Calculated properties

[r²SCAN+rVV10] H2O2 adsorbed on α-cristobalite SiO2(101) with 4.9 single silanols per nm², coverage 0.61 per nm², intact: shortest hydrogen bond (O-H···O), adsorbate H to acceptor = 1.66 Å, largest O-H bond length change upon adsorption = 0.028 Å, largest adsorption-induced change in O-O bond length = -0.002 Å